rhombohedral ordered In<sub>0.75</sub>Al<sub>0.25</sub>As (R3m), uniaxial strain ε = +2.4% along [11-20] by DFT (PBEsol) → energy difference ΔE with respect to the unstrained lattice 3.549 meV per atom, uniaxial stress (tension positive) 1.771 GPa
trigonal Zn<sub>2</sub>CdSrSi<sub>2</sub> (P-3m1) by r2SCAN meta-GGA → mean atomic volume 21 Å³/atom
TiSi3C4 (P3m1), +1.6% uniaxial strain along [1-100] by GFN1-xTB (tight binding) → mean atomic volume 11 Å³/atom
BeZn3Se4 (Pm), +2.4% biaxial strain in the (010) plane, other dimensions held by r2SCAN0 → calculated E<sub>gap</sub> 3.6 eV
tetragonal In<sub>3</sub>CuP<sub>2</sub>S<sub>2</sub> (P-4m2) by DFT (PBEsol) → lowest optical phonon frequency at Γ (imaginary shown as negative) 52.19 cm^-1, lattice thermal conductivity (κ<sub>xx</sub> + κ<sub>yy</sub> + κ<sub>zz</sub>)/3 at 300 K 10.23 W/(m K), κ<sub>ph</sub>(300 K) perpendicular to the c axis 11.31 W/(m K), κ<sub>L</sub> along the c axis at 300 K 8.058 W/(m K), orientation-averaged phonon thermal conductivity at 300 K for isotopically pure material 10.28 W/(m K)
orthorhombic NiYB<sub>2</sub> (Amm2) by PET-OMat-S (machine-learned potential) → formation energy -0.3 eV atom⁻¹
cubic ordered Hf<sub>0.25</sub>Zr<sub>0.75</sub>P (Pm-3m) by r2SCAN+rVV10+SOC → formation energy -1.5 eV atom⁻¹
LaCaAuAg (F-43m) by r2SCAN meta-GGA → electron-phonon resistivity at 300 K 26 μΩ·cm
In2GaAl3Sb6 (C222) by HSE06 hybrid DFT → calculated lowest direct band-gap energy E<sub>dir</sub> 1.205 eV
monoclinic HgPSeS<sub>2</sub> (C2/m) by HSE06+D3 → mean atomic volume 24 Å³/atom
orthorhombic Ag<sub>2</sub>SiS<sub>3</sub> (Cmc2<sub>1</sub>) by MACE-MPA-0 (machine-learned potential) → lowest optical phonon frequency at Γ (imaginary shown as negative) 22.57 cm^-1
tetragonal Al<sub>2</sub>Se<sub>5</sub> (I4/m), uniaxial strain ε = -1% along [100] by GW (G₀W₀@HSE06) → calculated E<sub>gap</sub> 2.8 eV
tetragonal Co<sub>2</sub>ZnMnSe<sub>4</sub> (P-42m) by HSE06 hybrid DFT → formation energy -0.7 eV atom⁻¹
tetragonal RuNi<sub>5</sub>Nb<sub>4</sub>Ti<sub>2</sub> (I4mm) by PET-OMat-S (machine-learned potential) → mean atomic volume 14 Å³/atom
monoclinic In<sub>2</sub>LuTe<sub>2</sub>S<sub>2</sub> (Cm) by r2SCAN meta-GGA → formation energy -1.0 eV atom⁻¹
monoclinic GaInMg<sub>2</sub>Li<sub>2</sub>O<sub>6</sub> (C2) by r2SCAN+D3(BJ) → hole effective mass m<sub>h</sub>* harmonically averaged over directions 1.196 mₑ
hexagonal Sn<sub>2</sub>CGe (P6<sub>3</sub>mc), (10-10) biaxial strain, ε = -3.6% by PET-OMat-S (machine-learned potential) → energy difference ΔE with respect to the unstrained lattice 22.34 meV per atom, average in-plane stress (tensile positive) -4.446 GPa
Cs4TlICl4 (I4/m) by HISS+SOC → calculated E<sub>gap</sub> 4.0 eV
monoclinic GaAlPSb (Cc) by AK13 → electron band mass 0.27 mₑ
CuSiP2 (P-4m2) by HISS → electronic density of states near the Fermi level (within about 0.2 eV) 0.264 states/eV per atom, average Fermi velocity 6.101 10⁵ m/s
NaAgHgSiSeTe3 (P1) by PET-OMat-S (machine-learned potential) → Debye temperature derived from elastic moduli 113.5 K
NbWS4 (P2/m) by DFT (PBEsol) → electronic density of states near the Fermi level (within about 0.2 eV) 0.537 states/eV per atom
tetragonal AuVTi<sub>2</sub> (P4/mmm) by r2SCAN meta-GGA → lattice parameter along the a axis 3.159 angstrom, unit cell dimension c 6.335 angstrom, crystallographic density D<sub>x</sub> 9.026 g/cm^3, mean nearest-neighbour distance 2.704 angstrom
MgZnO2 (P-6m2) by HSE06 hybrid DFT → calculated E<sub>gap</sub> 2.8 eV [measured: Mg0.5Zn0.5O (alloy): band gap 4.5 eV (film)]